Simulation summary

crystal & space group & case & theory & remark & E_form [eV atom⁻¹] \\
\hline
CFeO2Sr & P4/mmm & ferromagnetic configuration & MS2 & doubtful: it includes the strain energy of another functional's geometry & -0.83 \\
Ge2HfTiO6 & P4/mmm & - & DFT-r2SCAN & doubtful: it includes the strain energy of another functional's geometry & -2.21 \\